PBEsol run on Ti2CoZn in P4/mmm, (110) surface, 6.3 Å film finished: specific surface energy = 1.97 J/m^2
PBEsol run on (100) Al5Zn2Ba surface in No. 71, slab thickness = 10.6 Å finished: specific surface energy = 0.78 J/m^2
PBEsol run on (11-20) AlCdSbS surface in No. 160, slab thickness = 8.5 Å finished: specific surface energy = 0.45 J/m^2
PBEsol run on (11-20) Al3Cu3Ag surface in No. 160, slab thickness = 6.9 Å finished: specific surface energy = 1.26 J/m^2
r2SCAN run on (11-20) YLaS2 surface in No. 166, slab thickness = 5.9 Å finished: specific surface energy = 1.10 J/m^2
MACE-MPA-0 (machine-learned potential) run on ScNiC2 in P4/nmm, (100) surface, 8.3 Å film finished: specific surface energy = 1.73 J/m^2
PBEsol run on (110) Al3Nb2 surface in No. 12, slab thickness = 9.7 Å finished: specific surface energy = 2.40 J/m^2
LDA run on (110) In3Pd7 surface in No. 12, slab thickness = 7.8 Å (remark: doubtful: it includes the strain energy of another functional's geometry) finished: specific surface energy = 1.77 J/m^2
optB88-vdW run on (100) Sn2Pb3S4Se surface in No. 107, slab thickness = 4.2 Å (remark: doubtful: it includes the strain energy of another functional's geometry) finished: specific surface energy = 0.31 J/m^2
r²SCAN+rVV10 run on (10-10) BiPbK surface in No. 186, slab thickness = 16.1 Å (remark: doubtful: it includes the strain energy of another functional's geometry) finished: specific surface energy = 0.61 J/m^2
PET-OMat-S (machine-learned potential) run on (010) Ga3In2As3Sb2 surface in No. 8, slab thickness = 6.4 Å finished: specific surface energy = 0.45 J/m^2
LDA run on (110) RhAsS surface in No. 198, slab thickness = 8.1 Å (remark: doubtful: it includes the strain energy of another functional's geometry) finished: specific surface energy = 1.88 J/m^2
r2SCAN run on (11-20) Ga2Pt2Rh surface in No. 164, slab thickness = 8.2 Å finished: specific surface energy = 1.62 J/m^2
r2SCAN run on (001) ZnSb2 surface in No. 96, slab thickness = 10.5 Å finished: specific surface energy = 0.32 J/m^2
PET-OMAD-S (machine-learned potential) run on (110) PbCa surface in No. 123, slab thickness = 15.1 Å finished: specific surface energy = 0.44 J/m^2
rev-vdW-DF2 run on (100) Au3Zr surface in No. 59, slab thickness = 12.0 Å (remark: doubtful: it includes the strain energy of another functional's geometry) finished: specific surface energy = 1.53 J/m^2
optB88-vdW run on (010) VTi2N3 surface in No. 11, slab thickness = 4.4 Å (remark: doubtful: it includes the strain energy of another functional's geometry) finished: specific surface energy = 3.00 J/m^2
r2SCAN run on (110) Ni5Ta2 surface in No. 72, slab thickness = 11.0 Å finished: specific surface energy = 2.43 J/m^2
r2SCAN run on Mg2Ni4C in I41/amd, (001) surface, 11.2 Å film finished: specific surface energy = 1.49 J/m^2
r²SCAN-L run on (001) HgMgO2 surface in No. 15, slab thickness = 10.7 Å (remark: doubtful: it includes the strain energy of another functional's geometry) finished: specific surface energy = 0.38 J/m^2
mBEEF run on (100) AlAg2BSe4 surface in No. 82, slab thickness = 5.8 Å (remark: doubtful: it includes the strain energy of another functional's geometry) finished: specific surface energy = 0.43 J/m^2
WC run on (11-20) CuNiCa2 surface in No. 160, slab thickness = 8.1 Å finished: specific surface energy = 1.11 J/m^2
HISS+SOC run on (100) Al5P4Sb surface in No. 82, slab thickness = 4.4 Å (remark: doubtful: it includes the strain energy of another functional's geometry) finished: specific surface energy = 1.28 J/m^2
HSE06 run on (100) PdFeYSi2 surface in No. 119, slab thickness = 5.9 Å (remark: doubtful: it includes the strain energy of another functional's geometry) finished: specific surface energy = 1.36 J/m^2